Calculated properties

## tetragonal InPb (space group I41md)
DFT-r2SCAN results
avg. imaginary dielectric constant from band-to-band transitions (800–2500 nm): 73.1
average 700–1350 nm optical absorption per particle volume for a small spherical nanoparticle in water: 2.0 μm² per μm³
average 400–700 nm optical absorption per particle volume for a small spherical nanoparticle in water: 5.4 μm² per μm³

## Y4P2S (space group R-3m)
DFT-r2SCAN results
avg. imaginary dielectric constant from band-to-band transitions (800–2500 nm): 18.6
average 700–1350 nm optical absorption per particle volume for a small spherical nanoparticle in water: 10.9 μm² per μm³
average 400–700 nm optical absorption per particle volume for a small spherical nanoparticle in water: 20.6 μm² per μm³